DFT results

Compound & System & Functional & Remark & Computed dopant-induced band-gap change ΔE$_{g}$ between host-derived band edges [eV] \\
\hline
β-Ga$_{2}$O$_{3}$ (C2/m) with substitutional Ge_Ga at a concentration of 1.6×10²¹ cm⁻³ (4.17% of Ga sites) & periodic array of neutral dopants, site beside 4 O, at the undoped r2SCAN lattice, site symmetry m, no spin-orbit coupling & HSE06 on r2SCAN geometries & this method missed its lab check; another form is close in energy, and other methods may prefer it & -0.268 \\
In2O3 (Ia-3) with W on 6.25% of the In sites (1.9×10²¹ cm⁻³) & periodic array of neutral dopants, site beside 6 O, at the undoped r2SCAN lattice, site symmetry 2, no spin-orbit coupling & TASK on r2SCAN geometries & the same calculation in HSE06 missed its lab check; another form is close in energy, and other methods may prefer it & 0.098 \\
Ga-site-doped GaAs (F-43m) with 8.1×10²⁰ Sn atoms per cm³ (3.7% of that sublattice) & periodic array of neutral dopants, at the undoped r2SCAN lattice, no spin-orbit coupling & HSE06 on r2SCAN geometries & this method missed its lab check & -0.087 \\
F-43m 3C-SiC with 1.56% As occupancy of the Si site (7.6×10²⁰ cm⁻³) & periodic array of neutral dopants, at the undoped r2SCAN lattice, no spin-orbit coupling & TASK on r2SCAN geometries & the same calculation in HSE06 missed its lab check & -0.025 \\
P42/mnm phase of SnO$_{2}$ containing 1.1×10²¹ lead atoms per cm³ in place of 4.17% of its tin atoms & periodic array of neutral dopants, at the undoped r2SCAN lattice, no spin-orbit coupling & LAK on r2SCAN geometries & the same calculation in HSE06 missed its lab check & -0.139 \\
3C-SiC (F-43m) with Te on 1.56% of the C sites (7.6×10²⁰ cm⁻³) & periodic array of neutral dopants, at the undoped r2SCAN lattice, no spin-orbit coupling & HSE06 on r2SCAN geometries & this method missed its lab check & -0.205 \\
InGaZnO$_{4}$ (space group R3m) with 4% Al substitution on the Ga sublattice (4.9×10²⁰ cm⁻³) & crystal with Ga and Zn in separate layers, periodic array of neutral dopants, at the undoped r2SCAN lattice, no spin-orbit coupling & LAK on r2SCAN geometries & the same calculation in HSE06 missed its lab check & 0.020 \\
silicon (space group Fd-3m) with a substitutional antimony concentration of 1.5×10²¹ atoms/cm³ (3.12 at.%) & periodic array of neutral dopants, at the undoped r2SCAN lattice, no spin-orbit coupling & LAK on r2SCAN geometries & the same calculation in HSE06 missed its lab check & -0.041 \\
β-Ga$_{2}$O$_{3}$ (C2/m) with substitutional Sn_Ga at a concentration of 3.2×10²¹ cm⁻³ (8.33% of Ga sites) & periodic array of neutral dopants, site beside 6 O, at the undoped r2SCAN lattice, site symmetry m, no spin-orbit coupling & TASK on r2SCAN geometries & the same calculation in HSE06 missed its lab check & -0.253 \\
GaAs (space group F-43m) doped with N to 1.4×10²¹ cm⁻³ (6.25% substitution of As) & periodic array of neutral dopants, at the undoped r2SCAN lattice, no spin-orbit coupling & LAK on r2SCAN geometries & the same calculation in HSE06 missed its lab check & -0.745 \\
InGaZnO4 (R3m) with Ge on 11.1% of the In sites (1.4×10²¹ cm⁻³) & crystal with Ga and Zn in separate layers, periodic array of neutral dopants, at the undoped r2SCAN lattice, no spin-orbit coupling & LAK on r2SCAN geometries & the same calculation in HSE06 missed its lab check & -0.176 \\
3C-SiC (F-43m) with Sn on 0.926% of the Si sites (4.5×10²⁰ cm⁻³) & periodic array of neutral dopants, at the undoped r2SCAN lattice, no spin-orbit coupling & TASK on r2SCAN geometries & the same calculation in HSE06 missed its lab check & 0.000 \\
silicon (space group Fd-3m) with a substitutional germanium concentration of 1.5×10²¹ atoms/cm³ (3.12 at.%) & periodic array of neutral dopants, at the undoped r2SCAN lattice, no spin-orbit coupling & r2SCAN meta-GGA & the same calculation in HSE06 missed its lab check & -0.010 \\
P42/mnm phase of SnO$_{2}$ containing 1.7×10²¹ zirconium atoms per cm³ in place of 6.25% of its tin atoms & periodic array of neutral dopants, at the undoped r2SCAN lattice, no spin-orbit coupling & LAK on r2SCAN geometries & the same calculation in HSE06 missed its lab check & 0.271 \\
SiGe (F-43m) with Sn on 3.7% of the Si sites (8.7×10²⁰ cm⁻³) & ordered alloy, periodic array of neutral dopants, at the undoped r2SCAN lattice, no spin-orbit coupling & LAK on r2SCAN geometries & the same calculation in HSE06 missed its lab check & -0.061 \\
P63mc ZnO containing 1.2×10²¹ cm⁻³ of H_O substitutional defects (2.78% of O sites) & periodic array of neutral dopants, at the undoped r2SCAN lattice, site symmetry 3m, no spin-orbit coupling & TASK on r2SCAN geometries & the same calculation in HSE06 missed its lab check; another form is close in energy, and other methods may prefer it & 0.150 \\